Calculations on the band of the O-H stretch of OH bonded to Si (the higher in wavenumber of 2 such; one mode per cell) at the reacting site after the step O-SiMe3* + Al2Me6 → O-Al2Me5* + SiMe4 (earlier: SiMe3(NMe2) binds at O-H and loses NMe2 as HNMe2) on α-cristobalite SiO₂(101) with a single-silanol density of 4.9 nm⁻² (1.6 nm² surface cell) with rev-vdW-DF2 (remark: not checked against measurements; the product may have lower forms) yield an IR intensity per cell with the field normal to the surface of 29 km/mol.